DFT results

Q: What does GGA-PBE give for TiSnSe4 in Imma?
A: The volume is 26.2 Å³/atom.

Task: estimate the LDA result for VTa3Si4 in Pmm2.
Answer: density of states within about 0.2 eV of the Fermi level 0.401 states/eV per atom

Task: estimate the r²SCAN result for SrSnPb2 in P4/mmm (P = 1 GPa).
Answer: change in volume -2.360 %

Q: What does GGA-PBEsol give for ZrGe2SiO8 in Pmmm?
A: The formation energy is -2.30 eV/atom.

Task: estimate the GGA-PBEsol result for cubic ZrO2 in Fm-3m.
Answer: electron effective mass 0.75 m_e

Q: What does PET-OMat-S (machine-learned potential) give for Sc2O3 in R-3c?
A: The lowest optical phonon at the zone centre (negative if imaginary) is 190.0 cm⁻¹.

Task: estimate the GGA-PBEsol result for K3Na3Cu6As4 in Cm (-1.5% biaxial strain in the (001) plane).
Answer: hole mass (harmonic mean over directions) 0.473 m_e, energy relative to the unstrained cell 1.220 meV/atom and mean in-plane stress, positive in tension -0.553 GPa

Q: What does GGA-PBE give for Sc4InAl2N7 in R3m?
A: The lattice constant a is 3.144 Å, the lattice constant c is 53.37 Å, the density is 4.869 g/cm³ and the mean distance to the nearest neighbour is 2.195 Å.

Task: estimate the GGA-PBE result for Ti3Cr7Si6 in P-62m.
Answer: formation energy -0.45 eV/atom

Q: What does GGA-PBE give for IrRhCo2 in R-3m?
A: The magnetic moment is 0.98 μB/atom.

Q: What does GGA-PBEsol give for xifengite (Fe5Si3)?
A: The magnetic moment is 0.97 μB/atom.
As measured, it has a saturation moment per atom of 0.606 μB (D8_8 (Mn5Si3 type), 0 K).

Task: estimate the PET-OMat-S (machine-learned potential) result for InAl2Sb2As in Imm2 (remark: without LO-TO splitting).
Answer: highest zone-center phonon 330 cm-1

Task: estimate the GLLB-SC result for CsRbSnBr2Cl4 in I-4m2 (remark: doubtful).
Answer: hole mass (harmonic mean over directions) 1.859 m_e

Task: estimate the r²SCAN result for HfTi3O8 in P2.
Answer: shortest distance from O to its first shell of neighbours 1.871 Å and longest distance from O to its first shell of neighbours 2.152 Å

Q: What does PET-MAD-S 1.6 (machine-learned potential) give for ordered HfVSi1.5Ge0.5 in Pm?
A: The bulk modulus is 152 GPa.

Q: What does GGA-PBE give for NbWSSe3 in P3m1 (+3% (0001) biaxial strain)?
A: The density of states within about 0.2 eV of the Fermi level is 0.506 states/eV per atom.

Q: What does r²SCAN give for Na2H8AsPO10 in Pm (P = 6 GPa)?
A: The volume is 8.7 Å³/atom.

Task: estimate the GGA-PBE result for ordered In0.25Ga0.5Al0.25As in Cm (+0.75% [001] uniaxial strain).
Answer: electron effective mass 0.05 m_e

Task: estimate the r²SCAN result for SiIn in I-4m2.
Answer: calculated band gap 0.00 eV

Q: What does GGA-PBE give for wurtzite GaAs in P63mc?
A: The shear modulus (Hill average) is 39.93 GPa, the Young's modulus (Hill average) is 98.16 GPa, the elastic constant C11 is 119.6 GPa, the elastic constant C12 is 37.56 GPa and the elastic constant C13 is 22.87 GPa.
In experiments on GaAs (F-43m), the Young's modulus is 117 GPa. In experiments on GaAs (zincblende, F-43m), the shear modulus is 48.8 GPa (isotropic polycrystal average).

Q: What does PET-OMAD-S (machine-learned potential) give for CuO in P42/mmc (+0.75% uniaxial strain along [001])?
A: The energy relative to the unstrained cell is 0.370 meV/atom and the uniaxial stress, positive in tension is 1.486 GPa.

Task: estimate the WC result for TiCo in Pm-3m (P = 8 GPa) (remark: doubtful).
Answer: density of states within about 0.2 eV of the Fermi level 1.135 states/eV per atom, spin polarisation near the Fermi level 4.97 % and largest spin moment on one atom 0.589 μB

Q: What does SevenNet-0 (machine-learned potential) give for InScSe3 in P63/mmc?
A: The elastic constant C44 is 16.97 GPa and the Poisson's ratio (Hill average) is 0.433.

Task: estimate the optB88-vdW result for a two-dimensional crystal of AlGaCuS4 (remark: doubtful).
Answer: work function 6.76 eV